First-principles data

With r2SCAN+rVV10, we obtain for C5H4ClIN4O in P21/c, no. 14 a nearest-neighbour H–O distance of 0.97 Å, a nearest-neighbour H–N distance of 1.04 Å, a nearest-neighbour C–H distance of 1.08 Å, a nearest-neighbour C–N distance of 1.32 Å, a nearest-neighbour C–Cl distance of 1.72 Å and a nearest-neighbour C–I distance of 2.11 Å. With r2SCAN, we obtain for In2SnS4 in Cmcm a nearest-neighbour In–S distance of 2.55 Å and a nearest-neighbour Sn–S distance of 2.70 Å. Calculations on LaMg5Ir2 in Immm with r2SCAN yield a nearest-neighbour Mg–Ir distance of 2.63 Å and a nearest-neighbour La–Ir distance of 3.09 Å. With r2SCAN, we obtain for VPd6Zn5 in Cmmm, no. 65 a nearest-neighbour Pd–Zn distance of 2.62 Å and a nearest-neighbour V–Pd distance of 2.67 Å. Calculations on Ta5Zn in P4/mmm, no. 123 with r2SCAN yield a nearest-neighbour Ta–Zn distance of 2.78 Å and a distance between nearest tantalum atoms of 2.83 Å. Calculations on Y6Mg9Co2 in Pnnm, no. 58 with r2SCAN yield a distance between nearest cobalt atoms of 2.21 Å, a nearest-neighbour Mg–Co distance of 2.69 Å, a nearest-neighbour Y–Co distance of 2.82 Å, a distance between nearest magnesium atoms of 2.93 Å and a nearest-neighbour Y–Mg distance of 3.25 Å. Calculations on C4H12Cu2F4N2O4 in C2/c, no. 15 with r2SCAN+rVV10 yield a nearest-neighbour H–O distance of 0.99 Å, a nearest-neighbour H–C distance of 1.08 Å, a nearest-neighbour N–C distance of 1.33 Å, a nearest-neighbour H–F distance of 1.58 Å and a nearest-neighbour Cu–F distance of 1.91 Å. With r2SCAN, we obtain for Ti3Rh3Ga2 in R3m, no. 160 a nearest-neighbour Rh–Ga distance of 2.61 Å, a nearest-neighbour Ti–Rh distance of 2.61 Å and a nearest-neighbour Ti–Ga distance of 2.67 Å.